Compound	Symmetry	Functional	Result
monoclinic Li$_{2}$Ca$_{5}$F$_{12}$	C2/m, No. 12	r2SCAN shifted to the HSE06 gap	long-wavelength index of refraction 1.44; high-frequency dielectric constant 2.06; n(589 nm) 1.44; long-wavelength birefringence 0.015; birefringence at a wavelength of 589 nm 0.015; V$_{d}$ 100
hexagonal Ca$_{3}$RhN$_{3}$	P6$_{3}$/m, No. 176	r²SCAN	density of states at the Fermi level 0.53 per eV per atom
Nb2V5W4	P-1	r²SCAN	nearest-neighbour V–V distance 2.59 Å; closest V–W contact distance 2.59 Å; nearest-neighbour W–W distance 2.68 Å; nearest-neighbour Nb–Nb distance 2.69 Å
Co4Ni3	Immm	r²SCAN	⟨q$_{Bader}$⟩(Co) 0.11 e; ⟨q$_{Bader}$⟩(Ni) -0.15 e